Calculated properties

With rev-vdW-DF2 + harmonic transition-state theory, we obtain for nitrogen in-diffusion at the stepped Ru(10-15) surface (10 N adatoms per cell (9.9 per nm²), the least tightly bound one going from its lowest-energy adsorbed state to its lowest-energy absorbed state up to 2.15 Å deep, the rest staying on the surface) (remark: not checked against measurements; metastable, as a structure with two adatoms bonded lies lower; rough, as the saddle is mainly a motion of other atoms; the saddle leads to a state with another adatom moved) a lg(k/s⁻¹) at 200 °C of -3.6, a lg(k/s⁻¹) at 300 °C of -0.7 and a lg(k/s⁻¹) at 400 °C of 1.3.
With r²SCAN+rVV10, we obtain for the reaction O-H* + SiBr4 → O-SiBr3* + HBr (first ligand exchange) on hydroxylated monoclinic HfO2(-111), with 2.3 terminal OH and 2.3 bridging OH per nm² (1.31 nm² cell) a TS bond length of the new H-Br bond of 2.06 Å, a TS bond length of the new Si-O bond of 1.74 Å, a TS bond length of the scissile O-H bond of 1.00 Å and a TS bond length of the scissile Si-Br bond of 2.60 Å.
Calculations on RuCl2(CO)(a) → RuCl(CO)(a) + Cl(a) on RuAl(110)-Al/Ru with rev-vdW-DF2 yield a Ru-Cl bond length in the transition state (breaking bond) of 3.19 Å, a magnitude of the imaginary frequency at the transition state in the rigid-slab approximation of 45 1/cm, a Bader charge on the adsorbate in the transition state (net) of -2.14 e and a ZPE(TS) − ZPE(reactant state) of -0.01 eV.
Calculations on the metal atom (of those within 4 Å) whose 1s level changes most at interstitial H (charge +1) in a-In–Ga–Zn–O with cation ratio In:Ga:Zn = 10:1:1 with HSE06 ΔSCF on r²SCAN geometries (remark: not checked against measurements; a learned potential made the glass; some sites aren't minima in HSE06; some sites include a lasting rearrangement of the glass) yield an In 3d binding energy shift scatter (1σ, 22 sites where the selected atom is In) of 0.28 eV.
With r²SCAN+rVV10//rev-vdW-DF2, we obtain for the reaction MoI4* → MoI3* + I* on Si-terminated tetragonal MoSi2(112) precovered with 8.1 Cl per nm² (1.24 nm² cell) (remark: the same calculation in rev-vdW-DF2 missed its lab check on clean surfaces' barriers; the surface itself rearranges; it may split as it lands; the layer has a lower arrangement that the search missed; the layer rearranges into a higher form than its reference, and a lower one may exist; may include a further rebuilding of the surface; no saddle, and the path may rise further) a barrier along the proposed path, relative to the adsorbed reactant of 1.74 eV.
With ωB97M-V/SMD//B3LYP-D4, we obtain for the aqueous oxidation of the Ge-Ge bond of GeH(GeH3)(OH)-GeH3 (a cluster model of germanium) by H2O2 with HCl (3 further explicit waters, etchant at 1 mol/L, its parts already together, multistep oxidation) (remark: this method missed its lab check) a Gibbs free energy of the reactant complex relative to the separated reactants at 25 °C of 2.4 kJ mol⁻¹, a Gibbs free energy of the first intermediate (adduct) relative to the separated reactants at 25 °C of 5.4 kJ mol⁻¹, a ΔG of the second intermediate vs. separated reactants (adduct, 25 °C) of 28.8 kJ mol⁻¹, a Gibbs energy of the third transition state relative to the separated reactants (2 Ge-O bonds form, Ge-Ge breaks, O-O breaks and H transfer, 25 °C) of 118.2 kJ/mol and a free energy of the product complex with respect to the isolated reactants at 25 °C of -366.5 kJ mol⁻¹.
With G0W0@ωB97X-D3(BJ)//ωB97X-D3(BJ), we obtain for gaseous SiH2(NSi2H6) (name: (disilylamido)dihydridosilicon) (remark: not checked against measurements) a BE of occupied level 7 (levels counted from the highest, degeneracies grouped) of 13.7 eV, a BE of occupied level 8 (levels counted from the highest, degeneracies grouped) of 14.0 eV, a BE of occupied level 9 (levels counted from the highest, degeneracies grouped) of 14.2 eV, a BE of occupied level 10 (levels counted from the highest, degeneracies grouped) of 16.8 eV, a BE of occupied level 11 (levels counted from the highest, degeneracies grouped) of 18.4 eV and a BE of occupied level 12 (levels counted from the highest, degeneracies grouped) of 18.7 eV.
Calculations on ZrCl4 adsorbed on Ge(110)-(1×1)-H with monolayer H termination of the top Ge atoms (adsorbed without dissociation, 0.74/nm²) with ωB97M-V//r²SCAN+rVV10 (remark: not checked against measurements) yield an E_ads (negative for stable adsorption) of -0.47 eV.